Simulation summary

1. wurtzite AlN (P63mc), Ge on Al's site next to interstitial N, charge +1, spin 1/2, about Cs symmetry, nucleus: Al with 4 N at 1.86 to 1.88 Å, 1.88 Å from the atom with the most spin: DD-PBE0 on HSE06 geometries e²qQ/h of ²⁷Al 9.22 MHz, spin density integrated over the atom's Voronoi cell 0.006 electrons
2. corundum (aluminum(III) oxide), defect pair of a vacancy on the Al sublattice and a Ca dopant on an Al site, charge -3, spin 1/2, about C1 symmetry, nucleus: Al with 6 O at 1.79 to 1.99 Å, 1.79 Å from the atom with the most spin: r²SCAN on HSE06 geometries e²qQ/h of ²⁷Al -6.99 MHz, spin density integrated over the atom's Voronoi cell -0.003 electrons